First-principles data

r2SCAN+rVV10 predicts that orthorhombic UAgRbTe3 (space group #63) has a distance to the next valence band of its spin of 0.00 eV. r2SCAN+rVV10 predicts that triclinic C14H20N2O2S (space group #2) has a mean Bader charge (C) of 0.00 e, a mean Bader charge (H) of 0.07 e, a mean Bader charge (O) of -1.40 e, a mean Bader charge (N) of -0.87 e and a mean Bader charge (S) of 3.19 e. DFT-r2SCAN gives tetragonal Zn4AgPt3Sr2 (space group #115) a computed band gap of 0.0 eV. DFT-r2SCAN predicts that rhombohedral AmCs2Te3O12 (space group #166) has an electron density of states mass of 5.8 m_e, an effective density of conduction states at 300 K of 3.5e+20 per cm³, a distance to the next conduction band of its spin of 0.01 eV, a hole mass of 11 m_e, a hole density of states mass of 7.3 m_e and an effective density of valence states at 300 K of 4.9e+20 per cm³. DFT-r2SCAN gives soluble anhydrite (CaSO4) (space group #181) a shear modulus of 37.4 GPa, a Young's modulus of 94.4 GPa, a Poisson ratio of 0.26, a density of 2.55 g/cm³, a hydrostatic bulk modulus of 65.5 GPa and a universal anisotropy index of 0.14. Experimentally, it has a density of 2.61 g/cm³ (γ). Experimentally, CaSO4 (anhydrite, Cmcm) has a shear modulus of 29.1 GPa (isotropic polycrystal average), a Young's modulus of 79 GPa, a Poisson's ratio of 0.28 and a bulk modulus of 56.1 GPa. DFT-r2SCAN predicts that orthorhombic GaPtCa (space group #62) has a states at Fermi level with spin-orbit coupling of 0.53 per eV per atom. DFT-r2SCAN predicts that hexagonal AlZnSc (space group #187) has a unscreened plasma energy of free electrons of 5.03 eV, a least unscreened plasma energy over polarisations of 4.77 eV, a lowest plasmon of 14.47 eV, an interband onset of 0.36 eV, a plasmonic quality −ε1/ε2 at 633 nm of 0.09 and a sunlight absorbed by an opaque piece of 45 %. DFT-r2SCAN gives hexagonal OsBaH9 (space group #194) an interband ε2 (3 eV) of 0.89 and an interband ε2 (5 eV) of 0.22. r2SCAN+rVV10 gives La5Te6 (space group C2/m) (remark: metallic, and in good metals electrons carry most of the heat) a bulk over shear modulus of 1.86, a longitudinal sound speed of 3.57 km/s, a transverse sound speed of 2.00 km/s, a mean sound speed of 2.22 km/s, a Debye temperature of 200 K and a minimum lattice thermal conductivity of 0.38 W/(m K). r2SCAN+rVV10 predicts that Na2CdTe2 (space group Ibam) has an electron density of states mass of 0.20 m_e, an effective density of conduction states at 300 K of 2.3e+18 per cm³, a distance to the next conduction band of 0.48 eV, a hole mass of 0.72 m_e, a hole density of states mass of 1.1 m_e and an effective density of valence states at 300 K of 2.8e+19 per cm³. r2SCAN+rVV10 gives C6H10N4O (space group P-1) a mean Bader basin volume (C) of 9.2 Å³, a mean Bader basin volume (H) of 4.9 Å³, a mean Bader basin volume (O) of 16.2 Å³ and a mean Bader basin volume (N) of 17.9 Å³. r2SCAN+U+rVV10 predicts that tetragonal MnTl3Cl7 (space group #127) has a magnetisation of 0.12 T.